At the PET-MAD-S 1.6 (machine-learned potential) level, In$_{2}$Zr$_{2}$N in No. 166 shows a bulk modulus B$_{0}$ of 92 GPa.